Calculated properties

formula	symmetry	case	functional	first bright exciton energy with spin-orbit correction [eV]
In$_{3}$Sn(PF$_{6}$)$_{3}$Cl$_{2}$	P1	gap: G0W0	derived from HSE06, and from the Bethe-Salpeter equation (on r2SCAN's bands, from G0W0's gap), with any spin-orbit correction	5.05
ZrTi$_{3}$O$_{8}$	I$\bar{4}$2d	gap: G0W0	derived from HSE06+D3, and from the Bethe-Salpeter equation (on r2SCAN's bands, from G0W0's gap), with any spin-orbit correction	4.02
BaWS$_{4}$	I4$_{1}$/a	-	derived from HSE06, and from the Bethe-Salpeter equation (on r2SCAN's bands, from G0W0's gap), with any spin-orbit correction	2.42
tetragonal BaO$_{2}$	I4/mmm	-	derived from the Bethe-Salpeter equation (on r2SCAN's bands, from G0W0's gap), with any spin-orbit correction	4.13
SiB$_{2}$C$_{4}$SOClF$_{27}$	P1	gap: G0W0	derived from HSE06, and from the Bethe-Salpeter equation (on r2SCAN's bands, from G0W0's gap), with any spin-orbit correction	5.33
CaO$_{2}$	C2/c	gap: G0W0	derived from HSE06, and from the Bethe-Salpeter equation (on r2SCAN's bands, from G0W0's gap), with any spin-orbit correction	6.00
Te$_{3}$SeO$_{8}$	P$\bar{1}$	-	derived from HSE06+D3, and from the Bethe-Salpeter equation (on r2SCAN's bands, from G0W0's gap), with any spin-orbit correction	4.05
Li$_{3}$Sr$_{2}$InO$_{4}$	R3m	gap: G0W0	the Bethe-Salpeter equation (on r2SCAN's bands, from G0W0's gap), with any spin-orbit correction	2.37